a-SiO<sub>2</sub> (4.1 OH/nm²), C atom (in a molecule with no bond to the surface; bonded to 3 H and C) of intact adsorbed BuSH, θ = 0.69 nm⁻²; PBEsol ΔSCF on r²SCAN+rVV10 geometries (remark: its lab check passed, but had no case like this; one small patch, and a learned potential made the glass; the surface is metastable, as it has a lower form); core-level C 1s binding energy (from the vacuum level of the adsorbate-free surface, calibrated to one measured line): 289.48 eV